At the HSE06+BSE level, InAl5N6 (P31m, #157) (lattice fixed to that of GaAl5N6) shows a refractive index n at 589 nm with electron-hole interaction of 2.259. According to HSE06+BSE, GaAl3N4 (P-43m) (-1.5% biaxial strain in the (111) plane) has a refractive index n at 589 nm with electron-hole interaction of 2.256. At the HSE06+BSE level, tetragonal perovskite SnTiO3 shows a refractive index n at 589 nm with electron-hole interaction of 2.707. According to G0W0+BSE, Sr2BiTaO6 (Fm-3m, #225) has a refractive index n at 589 nm with electron-hole interaction of 2.359.